DFT results

NbInSn in Cmcm was studied in HSE12s, where its density of states within about 0.2 eV of the Fermi level equals 0.253 states/eV per atom.